DFT results

r²SCAN+U run on LiFe(CO3)(SO4) (#4) finished: DOS effective mass md* of the conduction band = 22 mₑ, effective density of states for electrons at T = 300 K = 2.5e+21 cm^-3, gap to the next-higher conduction band in the same spin channel = 0.02 eV, hole DOS effective mass = 28 mₑ, 300 K effective density of valence-band states NV = 3.6e+21 cm^-3, ΔE to next VB (same spin) = 0.00 eV